Task: estimate the r2SCAN ΔSCF on r2SCAN+rVV10 geometries result for a Si atom (in H8NSi3; bonded to 3 H and N; one of 2 alike) of reacted trisilylamine (split into H8NSi3 (on Al and O) and H (on Al)) on clean α-Al₂O₃(0001) (coverage 0.73 per nm²) (remark: not checked against measurements; other products may be lower).
Answer: Si 2p3/2 binding energy shift relative to Si bonded to 3 H and N in gas-phase SiH₃(NSi₂H₆) -1.48 eV, initial-state part of the Si 2p3/2 shift (relative to Si bonded to 3 H and N in gaseous SiH3(NSi2H6)) -0.53 eV and final-state (screening) part of the Si 2p3/2 shift (relative to Si bonded to 3 H and N in gaseous SiH3(NSi2H6)) -0.95 eV